Calculated properties

- Ba2ZnCd3Al2Si2 [C2]: GGA-PBEsol density of electronic states g(E) within roughly 0.4 eV on either side of the Fermi level 0.305 states/eV per atom, modulus of rigidity (Hill average) 40.17 GPa, Hill-averaged Young's modulus 97.61 GPa, highest phonon frequency at q = 0 for the cell used in the calculation 345.9 1/cm, polycrystalline Poisson's ratio ν (Hill average) 0.215, longitudinal wave velocity of the polycrystalline aggregate 4.404 km s⁻¹
- MoW2C2Si [Amm2]: MACE-MPA-0 (machine-learned potential) (remark: without LO-TO splitting) ω_max(Γ) 576 1/cm
- AlRh [P42/mmc]: r²SCAN calculated bandgap 0.00 eV
- ZnBeI4 [I222]: HSE06+BSE EB of the lowest-lying direct exciton 1.006 eV, lowest bright exciton energy 3.560 eV, refractive index n at 589 nm with electron-hole interaction 2.163
- InHf2C MAX phase, under 16 GPa pressure: MS0 calculated bandgap 0.00 eV; vs measured: InHf2C (211 MAX phase, P63/mmc) at ambient pressure: band gap 0 eV (a metal, no gap)
- IrO2 [P42/mnm], -1.2% biaxial strain in the (110) plane: r²SCAN density of electronic states g(E) within roughly 0.2 eV on either side of the Fermi level 0.465 states/eV per atom, Drude ħω_p (rms average over x, y and z) 3.927 eV, ρ × λ (directional average) 12.01 10⁻¹⁶ Ω m², strain-induced change in total energy 7.290 meV per atom, mean biaxial stress (tension positive) -9.355 GPa
- Co2RuGeSi2 [P4mm]: MS-PBEl density of electronic states g(E) within roughly 0.2 eV on either side of the Fermi level 0.214 states/eV per atom, DOS spin polarization near EF 18.37 %, max. atomic spin moment ms 0.945 Bohr magnetons
- CdNaKSe2 [I-4m2], using the KNaCdTe2 cell parameters: DD-r2SCANH+SOC calculated bandgap 2.51 eV
- PdTl2F3Br [Amm2]: SevenNet-l3i5 (machine-learned potential) atomic volume 24.0 Å^3/atom
- BiSb3STe5 [Pm], uniaxial strain ε = +2.4% along [001]: r2SCAN+D3(BJ) atomic volume 32.5 Å^3/atom
- Zn4CaSe5 [I-4m2]: TASK electron band mass 0.21 m₀
- 2H-SiC [P63mc], +3% shear strain between [1-100] and [11-20]: r2SCAN+D4 static dielectric constant ε0 10.0; vs measured: unstrained SiC (4H, P63mc): static permittivity 9.7 (300 K)
- MoVSi3Ge [Cm], +4.5% biaxial strain parallel to (100), zero out-of-plane strain: GGA-PBEsol (remark: without LO-TO splitting) ω_max(Γ) 376 1/cm
- GaYO2S [P4mm]: GGA-PBEsol (remark: without LO-TO splitting) ω_max(Γ) 555 1/cm
- CaTe [Pm-3m], at 1.5 GPa: GW (G0W0@HSE06) calculated direct gap Eg,dir 0.842 eV
- TiSe [P63/mmc]: PBEsol+SOC density of electronic states g(E) within roughly 0.4 eV on either side of the Fermi level 0.606 states/eV per atom
- CsSrH2F [P4/mmm]: DFT-LDA calculated bandgap 2.19 eV
- ZnMgGe [F-43m]: AM05 (remark: without LO-TO splitting) ω_max(Γ) 234 1/cm
- In2CF2 [P-3m1]: HSE calculated bandgap 0.47 eV
- Ti2Zr2N3 [C2/m]: SOGGA density of electronic states g(E) within roughly 0.2 eV on either side of the Fermi level 0.364 states/eV per atom
- Li2MgCd [Fm-3m], on the lattice of Li2MgIn: HSE density of electronic states g(E) within roughly 0.2 eV on either side of the Fermi level 0.318 states/eV per atom, average vF 11.04 10⁵ m/s
- Ga5ZnY [P4/mmm]: HISS (remark: without LO-TO splitting) ω_max(Γ) 225 1/cm
- LiHfRhPb [F-43m]: rMS-RPBEl direction-averaged hole mass mh (harmonic mean) 0.529 m₀
- TiMo5Ge2 [P-4m2]: r²SCAN room-temperature resistivity 27.3 μΩ cm